{"formula": "free-standing (001) slab of antipolar orthorhombic (Pbca) Hf0.5Zr0.5O2 with 6 cation layers", "case": "indexed on a 10.0 × 5.2 × 5.1 Å cell, Hf and Zr in alternate planes, with 5 H2O taken up on each face per 53 Å² cell", "xc": "r2SCAN on r2SCAN+rVV10 geometries", "remark": "the same calculation in r2SCAN+rVV10 missed its lab check; the bare film is only metastable", "energy change from the bare film (per H2O taken up, negative if favorable) [eV]": -1.492}